Computed values

Calculations on a free-standing (010) film of 6 cation layers cut from polar orthorhombic (Pca21) Hf0.5Zr0.5O2 (polar axis c, Hf and Zr in alternate planes, at -1.5% biaxial strain, bare) with r2SCAN+rVV10 (remark: not checked against measurements) yield a ⟨M–O⟩ bond length of 2-coordinated surface O atoms of 1.99 angstrom, an average Bader charge on surface O atoms bonded to 2 cations of -1.24 e, a ⟨M–O⟩ bond length of 4-coordinated surface O atoms of 2.20 angstrom and an average Bader charge on surface O atoms bonded to 4 cations of -1.36 e.
Calculations on a substrate-free HfO2 film with a thickness of 5 cation layers, cut parallel to the (111) plane of the polar Pca21 crystal (polar axis c, at -3% biaxial strain, with 1 × (OH⁻ added on the positive face and H⁺ added on the negative face) per 42 Å² cell) with r2SCAN+rVV10 (remark: not checked against measurements) yield an average bond length d_avg of O coordinated to 2 metal atoms at the surface with negative polarization charge of 1.98 angstrom, a mean QTAIM charge of O coordinated by 2 cations at the negative-polarization surface of -1.27 e, an average bond length d_avg of O coordinated to 3 metal atoms at the surface with negative polarization charge of 2.11 angstrom, a mean QTAIM charge of O coordinated by 3 cations at the negative-polarization surface of -1.32 e, an average bond length d_avg of O coordinated to 4 metal atoms at the surface with negative polarization charge of 2.15 angstrom and a mean QTAIM charge of O coordinated by 4 cations at the negative-polarization surface of -1.32 e.
Calculations on a vacuum-separated ZrO2 (110) slab containing 4 cation planes and constructed from the nonpolar orthorhombic structure (space group Pbcn) (indexed on a 5.0 × 5.6 × 5.2 Å cell, bare) with r2SCAN+rVV10 (remark: not checked against measurements; the Pbcn crystal isn't quite a minimum; it may have no barrier to the lower form; only metastable) yield a ⟨M–O⟩ bond length of 2-coordinated surface O atoms of 2.00 angstrom, an average Bader charge on surface O atoms bonded to 2 cations of -1.25 e, a ⟨M–O⟩ bond length of 3-coordinated surface O atoms of 2.13 angstrom, an average Bader charge on surface O atoms bonded to 3 cations of -1.32 e, a ⟨M–O⟩ bond length of 4-coordinated surface O atoms of 2.18 angstrom and an average Bader charge on surface O atoms bonded to 4 cations of -1.37 e.
With r2SCAN+rVV10, we obtain for the 4-cation-layer rutile (P42/mnm) TiO2(110) slab in vacuum (in-plane lattice relaxed, with areas as cut, bare) (remark: not checked against measurements) a ⟨M–O⟩ bond length of 2-coordinated surface O atoms of 1.81 angstrom, an average Bader charge on surface O atoms bonded to 2 cations of -1.03 e, a ⟨M–O⟩ bond length of 3-coordinated surface O atoms of 1.96 angstrom and an average Bader charge on surface O atoms bonded to 3 cations of -1.20 e.